crystal & space group & case & method & remark & result \\
\hline
ordered Zr$_{0.5}$Ti$_{1.5}$Mo$_3$Cr & R3m & - & revTPSS & doubtful: it includes the strain energy of another functional's geometry & formation energy 0.0 eV per atom \\
Tl2PbI3Cl & Cm & - & PBEsol & - & formation energy -0.8 eV per atom \\
AuPd$_2$RhMg$_4$ & R$\bar{3}$m & +2% uniaxial strain along [0001] & HSE06 & - & calculated band gap E$_g$ 0.0 eV \\
Cs2AgTlCl5F & I4mm & - & LDA & doubtful: it includes the strain energy of another functional's geometry & formation energy -1.6 eV per atom \\
In$_2$NP & R3m & - & PBEsol & - & N(E) within ~0.2 eV of E$_F$ 0.089 states/eV per atom \\
GaIr$_3$V$_2$ & P4/mmm & - & PBEsol & - & formation energy -0.5 eV per atom \\
CaPt3Cu2 & P6/mmm & - & HSE12s+SOC & - & calculated band gap E$_g$ 0.0 eV \\
La$_2$Mg$_3$Ba & P4/mmm & - & WC & - & N(E) within ~0.4 eV of E$_F$ 0.948 states/eV per atom \\
BiAlCdTe & R3m & - & r²SCAN0 & - & calculated band gap E$_g$ 1.4 eV \\
KBC & P63/mmc & - & LDA & doubtful: it includes the strain energy of another functional's geometry & formation energy 0.1 eV per atom \\
Al$_2$Pd & Fm$\bar{3}$m & - & PET-MAD-S 1.6 (machine-learned potential) & - & softest optical mode frequency at q = 0 (negative if unstable) 233.2 1/cm \\
ordered MgPb$_2$S$_{1.5}$Se$_{1.5}$ & Cm & - & HSE06 & - & calculated smallest direct gap 1.076 eV \\
Zn$_4$Mg$_3$O$_7$ & R3m & +1% biaxial strain in the (0001) plane & AM05 & - & calculated smallest direct gap 1.425 eV \\
Al$_2$Co$_3$Nb & P4/mmm & - & TM & - & volume per atom 12 Å^3/atom \\
Cu$_3$Te$_2$ & R32 & - & r2SCAN & - & ρ 7.439 g/cm^3; average nearest-neighbor distance 2.565 Å; unit-cell parameter a 6.453 Å; length of lattice vector c 8.278 Å; mean distance between the copper site and the 8 closest atoms 2.715 Å \\
GaAcSrO$_4$ & I4mm & - & HLE16 & - & effective mass of electrons 0.44 m0 \\